DFT results

Within HSE, orthorhombic CdCu2GeS2Se2 (space group Fmm2, No. 42) (-3.6% (001) biaxial strain, out-of-plane dimension fixed) (remark: doubtful: two programs disagree under PBEsol) is found to have an energy difference ΔE with respect to the unstrained lattice of 28.42 meV per atom.